First-principles data

Formula & Space group & Functional & Remark & K/G & Longitudinal speed of sound [km/s] & Transverse sound velocity [km/s] & vm [km/s] & Debye characteristic temperature [K] & Minimum lattice thermal conductivity κ_min [W/(m·K)] \\
\hline
La4Ir2Au & R-3m, No. 166 & r²SCAN+rVV10 & metallic, and in good metals electrons carry most of the heat & 2.39 & 2.58 & 1.34 & 1.50 & 143 & 0.30 \\
BaMgSbH & P3m1 & r²SCAN+rVV10 & - & 1.40 & 3.96 & 2.40 & 2.65 & 268 & 0.56 \\